Computed values

With PET-OMat-S (machine-learned potential), we obtain for RuNi3Al4 [Im-3m] a heat of formation of -0.7 eV atom⁻¹.
With HSE06, we obtain for CsFeF6 [R-3m] (remark: doubtful: two programs disagree under PBEsol) a calculated bandgap of 4.1 eV.
With r²SCAN, we obtain for Sr2Ni3 [P-3m1] a heat of formation of 0.0 eV atom⁻¹.
With r²SCAN, we obtain for Ti2Ta4N3 [Cm] a heat of formation of -1.2 eV atom⁻¹.